Computed values

r²SCAN+rVV10 predicts that tetragonal ordered Hg0.8Cd0.2Te0.2S0.8 [I-4m2, No. 119] has a density of 7.16 g/cm³, an E_compound − E_competing phases of 45 meV per atom, a cohesive energy of 2.20 eV atom⁻¹ and a total DOS at the Fermi energy of 0.01 per eV per atom.
DFT-r2SCAN gives TiTa3C4 [Pm-3m] a density of 12.17 g/cm³, an E_compound − E_competing phases of 1 meV per atom, a cohesive energy of 8.19 eV atom⁻¹ and a total DOS at the Fermi energy of 0.29 per eV per atom.
DFT-r2SCAN predicts that clinopyroxene ZnSiO3 [C2/c, No. 15] has a density of 4.24 g/cm³, an E_compound − E_competing phases of 27 meV per atom and a cohesive energy of 5.37 eV atom⁻¹. Measurements on ZnSiO3 (ilmenite, R-3) find a density of 5.253 g/cm³ (X-ray density, powder X-ray diffraction).
DFT-r2SCAN predicts that cubic Ni27CdSi26 [Pm-3m, No. 221] has a density of 6.74 g/cm³, a cohesive energy of 4.83 eV atom⁻¹ and a total DOS at the Fermi energy of 0.235 per eV per atom.
DFT-r2SCAN gives orthorhombic Ru2Sn [Pnma, No. 62] a density of 11.33 g/cm³, an E_compound − E_competing phases of 236 meV per atom, a cohesive energy of 5.13 eV atom⁻¹ and a total DOS at the Fermi energy of 0.89 per eV per atom.
DFT-HSE06 predicts that monoclinic Er2GeO5 [C2/c, No. 15] has a density of 6.95 g/cm³ and an E_compound − E_competing phases of -12 meV per atom. Experimentally, Er2GeO5 (phase not stated) has a density of 7.28 g/cm³.
DFT-r2SCAN predicts that monoclinic Pb2HfF8 [C2/m, No. 12] has a density of 6.64 g/cm³, an E_compound − E_competing phases of 36 meV per atom and a cohesive energy of 4.98 eV atom⁻¹.
r²SCAN+rVV10 gives Cu8Hg4AuSi3Te8Se8 [C2] a density of 6.75 g/cm³, a cohesive energy of 3.17 eV atom⁻¹ and a total DOS at the Fermi energy of 0.32 per eV per atom.
DFT-r2SCAN gives Nb4AgC2 [Cmcm] a density of 8.25 g/cm³, a cohesive energy of 6.59 eV atom⁻¹ and a total DOS at the Fermi energy of 0.403 per eV per atom.
r²SCAN+rVV10 predicts that tetragonal HgSnAs2 [P-4m2, No. 115] has a density of 6.94 g/cm³, an E_compound − E_competing phases of 40 meV per atom, a cohesive energy of 2.60 eV atom⁻¹ and a total DOS at the Fermi energy of 0.05 per eV per atom.
r²SCAN+rVV10 gives RbPr2Te3 [P-3m1] a density of 5.65 g/cm³, an E_compound − E_competing phases of 1 meV per atom and a total DOS at the Fermi energy of 0.29 per eV per atom.
r²SCAN+rVV10 predicts that AgBi7Sb24Se48 [Cm] has a density of 6.07 g/cm³, an E_compound − E_competing phases of 30 meV per atom, a cohesive energy of 3.01 eV atom⁻¹ and a total DOS at the Fermi energy of 0.13 per eV per atom.
DFT-r2SCAN gives Li4OCl2 [I4/mmm] a density of 2.06 g/cm³, an E_compound − E_competing phases of 14 meV per atom and a cohesive energy of 3.70 eV atom⁻¹.
DFT-r2SCAN gives rhombohedral Pt9Ag17Sn [R3m, No. 160] a density of 13.80 g/cm³, an E_compound − E_competing phases of 39 meV per atom, a cohesive energy of 3.88 eV atom⁻¹ and a total DOS at the Fermi energy of 0.36 per eV per atom.
DFT-r2SCAN gives triclinic LaCuW2O8 [P-1, No. 2] a density of 7.10 g/cm³, an E_compound − E_competing phases of 11 meV per atom and a cohesive energy of 6.33 eV atom⁻¹.
DFT-r2SCAN predicts that monoclinic Ag2P2O7 [C2/m, No. 12] has a density of 4.65 g/cm³, an E_compound − E_competing phases of 9 meV per atom and a cohesive energy of 4.51 eV atom⁻¹.
r²SCAN+rVV10 gives rhombohedral Ca3TeO6 [R-3, No. 148] a density of 4.11 g/cm³, an E_compound − E_competing phases of 8 meV per atom and a cohesive energy of 5.30 eV atom⁻¹.
DFT-r2SCAN gives LiZr36 [P-3m1] (no spin) a density of 6.34 g/cm³, a cohesive energy of 5.50 eV atom⁻¹ and a total DOS at the Fermi energy of 0.949 per eV per atom.
DFT-r2SCAN gives Sc2Mg3Ru [P4/mmm] a density of 3.49 g/cm³, an E_compound − E_competing phases of -1 meV per atom, a cohesive energy of 3.54 eV atom⁻¹ and a total DOS at the Fermi energy of 0.41 per eV per atom.
DFT-r2SCAN gives cubic Zr6ZnGa [Pm-3, No. 200] a density of 6.84 g/cm³, an E_compound − E_competing phases of 46 meV per atom, a cohesive energy of 5.04 eV atom⁻¹ and a total DOS at the Fermi energy of 0.38 per eV per atom.
r²SCAN+rVV10 gives Tm4AsS3 [Pm-3m] a density of 8.56 g/cm³, an E_compound − E_competing phases of 2 meV per atom and a total DOS at the Fermi energy of 0.35 per eV per atom.
r²SCAN+rVV10 gives rhombohedral CsNdS2 [R-3m, No. 166] a density of 4.59 g/cm³ and an E_compound − E_competing phases of -142 meV per atom.
r²SCAN+rVV10 predicts that cubic CaGeF6 [Fm-3m, No. 225] has a density of 2.88 g/cm³, an E_compound − E_competing phases of 20 meV per atom and a cohesive energy of 4.76 eV atom⁻¹.
DFT-r2SCAN gives Ir2Sn3 [P63/mmc] a density of 11.92 g/cm³, an E_compound − E_competing phases of 21 meV per atom, a cohesive energy of 5.07 eV atom⁻¹ and a total DOS at the Fermi energy of 0.32 per eV per atom.